First-principles data

Sn5O2(PO4)2 (P-1) was studied in r2SCAN, where its K_0 equals 18 GPa.